Simulation summary

Compound & Case & Functional & Remark & ¹⁷O quadrupole coupling constant (C_Q) [MHz] \\
\hline
low-density non-crystalline InGaZnO4 (mass density 5.24 g/cm³) & O atom (bonded to 1 In, 2 Ga and 1 Zn at 1.90 to 2.28 Å), defect-free, quenched sample 2 & LAK on r²SCAN geometries & such values missed their lab check; a learned potential made the glass & 4.25 \\